Li2Lu2Pd2SiGe in R3m, rhombohedral, 1 + 1 superlattice / TPSS / mean electron mass: 0.35 m_e
BaSrLa2N2O2 in R3m, 1 + 1 superlattice / HSE06 / volume: 18.9 Å³/atom
InN in F-43m / LDA / energy of formation: -0.20 eV/atom; vs measured: InN (P63mc): formation enthalpy -4.8 kcal/mol (298 K)
NbAl in P4/mmm, tetragonal / PET-OMat-S (machine-learned potential) / volume: 17.0 Å³/atom
AsTe in Fm-3m, cubic / LDA / computed band gap: 0.00 eV
MgGeP2 in R3m / PBEsol / energy of formation: -0.15 eV/atom
SrNiSnGe2 in I4mm, tetragonal / r2SCAN / volume: 20.9 Å³/atom
Sc3Hf in P2_1/m, monoclinic / r2SCAN / density: 5.405 g/cm³ / mean distance to the nearest neighbour: 3.123 Å / lattice constant a: 7.653 Å / lattice constant b: 3.269 Å / lattice constant c: 7.739 Å / β of the conventional cell: 96.03 °
Ca6Mg2CN in P4/mmm, tetragonal, 1 + 1 superlattice / LDA (remark: doubtful: it includes the strain energy of another functional's geometry) / energy of formation: -0.30 eV/atom
Bi2TaNbO8 in P2, 1 + 1 superlattice / r2SCAN / mean electron mass: 1.52 m_e
BaLiCuO2 in Imma, orthorhombic, 1 + 1 superlattice / PBEsol / volume: 15.9 Å³/atom
Ni2ZrTi in Pm, monoclinic, 1 + 1 superlattice / PET-OMat-S (machine-learned potential) / volume: 15.3 Å³/atom
RhAuIn4 in P4/mmm / PET-MAD-S 1.6 (machine-learned potential) / elastic constant C44: 19.89 GPa / Poisson's ratio (Hill average): 0.390 / longitudinal speed of sound in a polycrystal: 3.349 km/s / transverse speed of sound in a polycrystal: 1.423 km/s / elastic Debye temperature: 170.0 K
Ni2ZnHgGa2 in Pmmm, orthorhombic, 1 + 1 superlattice / PET-OMat-S (machine-learned potential) / shear modulus (Hill average): 32.00 GPa / Young's modulus (Hill average): 86.13 GPa / highest zone-centre vibration of the computed cell: 262.1 cm⁻¹ / Poisson's ratio (Hill average): 0.346 / longitudinal speed of sound in a polycrystal: 3.941 km/s / transverse speed of sound in a polycrystal: 1.914 km/s
Ti2PdIrSiGe in P21, 2 + 2 superlattice / r2SCAN / density: 9.160 g/cm³ / mean distance to the nearest neighbour: 2.499 Å / lattice constant a: 6.340 Å / lattice constant b: 7.421 Å / lattice constant c: 7.630 Å / β of the conventional cell: 90.03 °
Ga2AlInSe2S2 in P3m1, 1 + 1 superlattice / r2SCAN+D3(BJ) (remark: doubtful) / mean electron mass: 0.47 m_e
La4GePTe2 in Cmmm / HSE06 / volume: 31.4 Å³/atom
Sc2InS in P6_3/mmc, hexagonal / r2SCAN / lattice constant a: 3.581 Å / lattice constant c: 15.14 Å / density: 4.677 g/cm³ / mean distance to the nearest neighbour: 2.683 Å / mean distance from In to its 6 nearest neighbours: 3.090 Å
CsRbMg2Sb2 in P4mm / HSE06 / volume: 35.7 Å³/atom
Mg4ZnSiAl4 in Pmmm, orthorhombic, 1 + 1 superlattice / HSE06 (remark: doubtful) / density of states within about 0.4 eV of the Fermi level: 0.314 states/eV per atom
Mg3ZnSeSTe2 in Pm, 2 + 2 superlattice / PET-MAD-S 1.6 (machine-learned potential) / energy of formation: -1.14 eV/atom
La2NiPtGe4 in C2/m, monoclinic, 2 + 2 superlattice / HSE06 / volume: 20.1 Å³/atom
L12 MnNi3 in Pm-3m, cubic / r2SCAN+rVV10 / net moment: 1.38 μB/atom; vs measured: saturation moment per atom 1.1 μB (Cu3Au type, 0 K, ordered state)
HfScRu in Pmmm, 1 + 1 superlattice / r2SCAN / energy of formation: -0.48 eV/atom
Ni2BC in Amm2, 1 + 1 superlattice / RPA@r2SCAN / energy of formation: 0.19 eV/atom
MnCo3Al2Ga2 in P4mm, tetragonal, 2 + 2 superlattice / PET-OMat-S (machine-learned potential) / energy of formation: -0.38 eV/atom
CrFe2Ru in I-4m2, tetragonal / OFR2 (remark: doubtful) / net moment: 0.66 μB/atom
VRu2Si in Fm-3m, cubic / r2SCAN (remark: not the ground state) / energy of formation: -0.64 eV/atom
Rb2SrCaAsP in Pmm2, orthorhombic, 1 + 1 superlattice / HSE06 / energy of formation: -0.85 eV/atom
InCrFBr2 in P4/mmm, tetragonal / r2SCAN / density of states within about 0.4 eV of the Fermi level: 0.144 states/eV per atom / spin polarisation near the Fermi level: 99.73 % / largest spin moment on one atom: 3.768 μB
BaCaAg4Ge4 in P4/mmm, 1 + 1 superlattice / PET-MAD-S 1.6 (machine-learned potential) / bulk modulus: 67 GPa
CdSiO3 in Pm-3m, cubic / HSE06 / energy of formation: -1.87 eV/atom; vs measured: CdSiO3 (monoclinic, P21/c): formation enthalpy -1189 kJ/mol (298 K)